Calculated properties

Q: What does r2SCAN give for intermetallic Sc<sub>6</sub>IrPt<sub>5</sub> (No. 65)?
A: The per-atom electron population of the occupied Sc(3d) states is 1.8, the barycentre of the filled part of the Sc 3d band referenced to the Fermi energy is -3.13 eV, the per-atom electron population of the occupied Ir(5d) states is 8.1, the barycentre of the filled part of the Ir 5d band referenced to the Fermi energy is -2.96 eV, the per-atom electron population of the occupied Pt(5d) states is 9.0 and the barycentre of the filled part of the Pt 5d band referenced to the Fermi energy is -3.87 eV.

Q: What does r2SCAN+rVV10 give for intermetallic CsK<sub>3</sub>Na<sub>2</sub>Bi<sub>2</sub> (No. 156)?
A: The per-atom electron population of the occupied Bi(6p) states is 4.7 and the mean energy of the filled bismuth 6p states measured from the valence band edge is -0.53 eV.

Q: What does r2SCAN give for the cobalt indium boride Co<sub>21</sub>In<sub>2</sub>B<sub>6</sub> (No. 225)?
A: The per-atom electron population of the occupied B(2p) states is 2.9 and the barycentre of the filled part of the B 2p band referenced to the Fermi energy is -4.63 eV.

Task: estimate the r2SCAN result for intermetallic La<sub>2</sub>Pt<sub>4</sub>CuZn<sub>3</sub> (No. 115).
Answer: per-atom electron population of the occupied La(5d) states 2.2, barycentre of the filled part of the La 5d band referenced to the Fermi energy -3.00 eV, per-atom electron population of the occupied La(4f) states 0.2, barycentre of the filled part of the La 4f band referenced to the Fermi energy -2.33 eV, per-atom electron population of the occupied Pt(5d) states 9.2 and barycentre of the filled part of the Pt 5d band referenced to the Fermi energy -3.35 eV

Q: What does r2SCAN+U+rVV10 give for NiSeO<sub>2</sub> (No. 5)?
A: The per-atom electron population of the occupied Ni(3d) states is 8.4, the mean energy of the filled nickel 3d states measured from the valence band edge is -2.80 eV, the per-atom electron population of the occupied Se(4p) states is 2.8, the mean energy of the filled selenium 4p states measured from the valence band edge is -4.68 eV, the per-atom electron population of the occupied O(2p) states is 4.8 and the mean energy of the filled oxygen 2p states measured from the valence band edge is -4.21 eV.

Q: What does r2SCAN give for Hf5In2Al (I4/mmm)?
A: The per-atom electron population of the occupied Hf(5d) states is 3.1, the barycentre of the filled part of the Hf 5d band referenced to the Fermi energy is -1.68 eV, the per-atom electron population of the occupied In(5s) states is 1.0, the barycentre of the filled part of the In 5s band referenced to the Fermi energy is -6.27 eV, the per-atom electron population of the occupied In(5p) states is 2.3 and the barycentre of the filled part of the In 5p band referenced to the Fermi energy is -3.16 eV.

Task: estimate the r2SCAN result for Pt<sub>6</sub>Ba<sub>2</sub>SiB (No. 166).
Answer: per-atom electron population of the occupied B(2p) states 2.8 and barycentre of the filled part of the B 2p band referenced to the Fermi energy -4.25 eV

Task: estimate the r2SCAN+rVV10 result for the magnesium cadmium selenide Mg<sub>2</sub>Cd<sub>3</sub>Se<sub>5</sub> (No. 119).
Answer: per-atom electron population of the occupied Cd(4d) states 10, mean energy of the filled cadmium 4d states measured from the valence band edge -7.61 eV, per-atom electron population of the occupied Se(4p) states 5.3 and mean energy of the filled selenium 4p states measured from the valence band edge -1.78 eV

Q: What does r2SCAN give for Sr2RhPt3Sb4 (P-4m2)?
A: The per-atom electron population of the occupied Rh(4d) states is 8.6, the barycentre of the filled part of the Rh 4d band referenced to the Fermi energy is -2.20 eV, the per-atom electron population of the occupied Pt(5d) states is 9.2, the barycentre of the filled part of the Pt 5d band referenced to the Fermi energy is -3.73 eV, the per-atom electron population of the occupied Sb(5s) states is 1.7 and the barycentre of the filled part of the Sb 5s band referenced to the Fermi energy is -10.03 eV.

Task: estimate the r2SCAN result for the zinc palladium rhodium oxide ZnPdRh<sub>2</sub>O<sub>6</sub> (No. 65).
Answer: per-atom electron population of the occupied Zn(3d) states 9.9, barycentre of the filled part of the Zn 3d band referenced to the Fermi energy -5.62 eV, per-atom electron population of the occupied Pd(4d) states 8.3, barycentre of the filled part of the Pd 4d band referenced to the Fermi energy -2.92 eV, per-atom electron population of the occupied Rh(4d) states 7.0 and barycentre of the filled part of the Rh 4d band referenced to the Fermi energy -3.00 eV

Q: What does r2SCAN+U give for MnZnP<sub>2</sub>O<sub>7</sub> (No. 2)?
A: The per-atom electron population of the occupied Zn(3d) states is 10, the mean energy of the filled zinc 3d states measured from the valence band edge is -4.92 eV, the per-atom electron population of the occupied Mn(3d) states is 5.2, the mean energy of the filled manganese 3d states measured from the valence band edge is -2.19 eV, the per-atom electron population of the occupied P(3p) states is 1.1 and the mean energy of the filled phosphorus 3p states measured from the valence band edge is -6.69 eV.

Task: estimate the r2SCAN result for the platinum copper germanide Pt<sub>7</sub>CuGe<sub>2</sub> (No. 139).
Answer: per-atom electron population of the occupied Pt(5d) states 9.0, barycentre of the filled part of the Pt 5d band referenced to the Fermi energy -3.37 eV, per-atom electron population of the occupied Cu(3d) states 9.7, barycentre of the filled part of the Cu 3d band referenced to the Fermi energy -2.11 eV, per-atom electron population of the occupied Ge(4s) states 1.4 and barycentre of the filled part of the Ge 4s band referenced to the Fermi energy -10.11 eV